DFT results

compound; space group; system; theory; remark; result; experimental value
HfRe2; P6_3/mmc; -; SevenNet-l3i5 (machine-learned potential); -; cell volume per atom 17 Å3/atom; -
CrIr3; Pm-3m; -; LDA; -; wavenumber of the lowest-lying optical phonon at the Brillouin zone centre (negative if imaginary) 125.1 1/cm; -
MgAg2SiS4; Aem2; -; MACE-MPA-0 (machine-learned potential); -; "isotropic shear modulus μ (Hill approximation) 14.57 GPa; Young's modulus (Voigt–Reuss–Hill average) 40.11 GPa; frequency of the highest optical mode at Γ in the computed cell 506.3 1/cm; E − E(I-4 ordering) 10.57 meV per atom"; -
TiSiN2O; Cc; -; HSE06+D3(BJ)-ATM; -; computed electronic band gap 3.8 eV; -
AuCd3; Pm-3m; -; PBEsol; -; "density ρ 11.54 g cm⁻³; ⟨dNN⟩ 3.007 angstrom; a-axis length 4.252 angstrom; average of the 12 shortest interatomic distances from the Cd site 3.007 angstrom"; AuCd3 (Cu3P type, P63cm): density = 10.88 g/cm³ (X-ray density, X-ray diffraction)
InSe; -; atomically thin sheet, biaxially strained in plane by +3%; LDA; doubtful; hole effective mass (harmonic mean over directions) 2.491 m0; -
NbSeTe; P6_3mc; -; rev-vdW-DF2; -; "C33 56.03 GPa; C44 7.32 GPa; VRH Poisson's ratio 0.285"; -
Bi2RuAlO6; P4/mmm; at 8 gigapascals; HSEsol; -; total magnetic moment per atom 0.1 μ_B/atom; -